DFT results

Compound  Symmetry  Theory  Calculated E_gap [eV]
tetragonal MoGeSi  #123  GGA-PBEsol  0.00
orthorhombic ordered SrSe0.25Te0.75  #65  r²SCAN  2.15